With r2SCAN+rVV10, we obtain for cotunnite-type CaH2 [Pnma] a D_calc of 2.00 g/cm^3, an energy relative to competing phases of -365 meV/atom and an E_coh of 2.99 eV/atom. In experiments on CaH2 (Pnma), the density is 1.9 g/cm³ (298 K) and the cohesive energy is 2.75 eV per atom.
With r²SCAN, we obtain for Li₃Si₂ [I4₁/amd, #141] a D_calc of 1.61 g/cm^3, an E_coh of 2.99 eV/atom and a D(EF) of 0.126 per eV per atom.
With r2SCAN+rVV10, we obtain for Rb₂(IO₃)(NO₃) [Pc, #7] a D_calc of 4.02 g/cm^3 and an E_coh of 3.57 eV/atom.
With r²SCAN, we obtain for LiIr₂Ga [Fm3̄m, #225] a D_calc of 14.85 g/cm^3, an E_coh of 5.01 eV/atom and a D(EF) of 0.758 per eV per atom.
Calculations on CsBiSe2 [P21/c] with r2SCAN+rVV10 yield a D_calc of 5.69 g/cm^3, an energy relative to competing phases of 40 meV/atom and an E_coh of 3.07 eV/atom.
With r²SCAN, we obtain for AlReO₄ [P2/c, #13] a D_calc of 8.06 g/cm^3 and an E_coh of 6.05 eV/atom.
With r²SCAN, we obtain for LuHSe [P6̄m2, #187] a D_calc of 9.07 g/cm^3, an energy relative to competing phases of -84 meV/atom and an E_coh of 4.61 eV/atom.
With r²SCAN, we obtain for NaOCN [P6₃mc, #186] a D_calc of 1.94 g/cm^3 and an E_coh of 5.12 eV/atom.
Calculations on Mg₃Ti₅C₂O₄ [P3m1, #156] with r²SCAN yield a D_calc of 4.35 g/cm^3, an E_coh of 5.92 eV/atom and a D(EF) of 0.208 per eV per atom.
Calculations on GeSb [Fm3̄m, #225] with r²SCAN yield a D_calc of 6.72 g/cm^3, an energy relative to competing phases of 204 meV/atom, an E_coh of 3.01 eV/atom and a D(EF) of 0.44 per eV per atom.
Calculations on LiSrN [R3m, #160] with r2SCAN+rVV10 yield a D_calc of 3.62 g/cm^3, an energy relative to competing phases of 100 meV/atom and an E_coh of 3.33 eV/atom.
With r2SCAN+D4, we obtain for Li₃BiSeBr₄ [R3m, #160] a D_calc of 4.30 g/cm^3 and an energy relative to competing phases of 34 meV/atom.
Calculations on Rb₂TlSn₃F₉ [Amm2, #38] with GGA-PBEsol yield a D_calc of 4.59 g/cm^3.
With r²SCAN, we obtain for La2ZnNiO6 [R-3] a D_calc of 7.19 g/cm^3 and an E_coh of 5.65 eV/atom.
Calculations on ilmenite-type CaPbO3 [R-3] with r²SCAN yield a D_calc of 6.78 g/cm^3, an energy relative to competing phases of -20 meV/atom and an E_coh of 4.65 eV/atom.
With GGA-PBEsol, we obtain for Li₃IrPd₂ [P6̄m2, #187] a D_calc of 8.87 g/cm^3 and a D(EF) of 0.45 per eV per atom.
With r2SCAN+rVV10, we obtain for BaAg₂Se₂ [P6₃/mmc, #194] a D_calc of 6.48 g/cm^3, an energy relative to competing phases of 43 meV/atom and an E_coh of 3.80 eV/atom.
Calculations on BaSr₃H₄I₄ [Pmm2, #25] with r2SCAN+rVV10 yield a D_calc of 4.80 g/cm^3, an energy relative to competing phases of 8 meV/atom and an E_coh of 3.33 eV/atom.
Calculations on SrCa₂Mg₆N₆ [P3̄1m, #162] with r²SCAN yield a D_calc of 3.26 g/cm^3, an energy relative to competing phases of 9 meV/atom and an E_coh of 3.93 eV/atom.
With r²SCAN, we obtain for Sr₃Cu₂(CN₂)N₂ [C2, #5] a D_calc of 4.71 g/cm^3 and an E_coh of 4.67 eV/atom.
With r²SCAN, we obtain for YGa2 [P6/mmm] a D_calc of 6.07 g/cm^3, an energy relative to competing phases of -63 meV/atom, an E_coh of 4.04 eV/atom and a D(EF) of 0.36 per eV per atom.
With r²SCAN, we obtain for NaLiCrO₄ [Imma, #74] a D_calc of 3.13 g/cm^3, an energy relative to competing phases of 51 meV/atom and an E_coh of 4.55 eV/atom.
With r2SCAN+rVV10, we obtain for Pb2O(SO4) [C2/m] a D_calc of 7.16 g/cm^3, an energy relative to competing phases of -10 meV/atom and an E_coh of 4.51 eV/atom. In experiments on it, the density is 6.92 g/cm³ (lanarkite, given as specific gravity).
With GGA-PBE, we obtain for ReGa3 [Cmmm] a D_calc of 8.65 g/cm^3, an energy relative to competing phases of 19 meV/atom, an E_coh of 4.01 eV/atom and a D(EF) of 0.37 per eV per atom.
Calculations on NaYPd2As2 [P63/mmc] with r²SCAN yield a D_calc of 6.37 g/cm^3, an energy relative to competing phases of 59 meV/atom, an E_coh of 4.07 eV/atom and a D(EF) of 0.48 per eV per atom.
With r²SCAN, we obtain for CaOsSi₃ [I4mm, #107] a D_calc of 6.01 g/cm^3, an energy relative to competing phases of 113 meV/atom, an E_coh of 5.25 eV/atom and a D(EF) of 0.34 per eV per atom.
Calculations on CaBe₂BN₃ [Amm2, #38] with r2SCAN+rVV10 yield a D_calc of 2.30 g/cm^3, an energy relative to competing phases of 133 meV/atom and an E_coh of 5.59 eV/atom.
With r²SCAN, we obtain for ThCr2Si2-type SrRh₂As₂ a D_calc of 7.39 g/cm^3, an energy relative to competing phases of -17 meV/atom, an E_coh of 4.57 eV/atom and a D(EF) of 0.63 per eV per atom.
Calculations on Nb₃H [I4̄m2, #119] with r²SCAN yield a D_calc of 8.13 g/cm^3, an energy relative to competing phases of 33 meV/atom, an E_coh of 5.53 eV/atom and a D(EF) of 0.82 per eV per atom.
Calculations on Li₂MgSiS₄ [Pmn2₁, #31] with r²SCAN yield a D_calc of 2.00 g/cm^3, an energy relative to competing phases of -4 meV/atom and an E_coh of 4.01 eV/atom.
With r2SCAN+rVV10, we obtain for BiCdSe2Cl [C2/m] a D_calc of 6.51 g/cm^3, an energy relative to competing phases of 15 meV/atom and an E_coh of 2.90 eV/atom.
With r²SCAN, we obtain for Tc₂Al₂Si [P3̄m1, #164] a D_calc of 5.86 g/cm^3, an E_coh of 5.11 eV/atom and a D(EF) of 0.734 per eV per atom.